Computed values

crystal, symmetry, system, functional, calculated direct band gap [eV]
orthorhombic AsGaInSb, #25, "(010)-oriented surface, film thickness 11.0 Å", DFT-PBE, 0.225